First-principles data

We ran PBE on NaCl-type BAs and found that its density of states within about 0.2 eV of the Fermi level is 0.397 states/eV per atom, its mean Fermi velocity is 12.22 10⁵ m/s and its energy relative to the zinc blende structure is 893.0 meV/atom.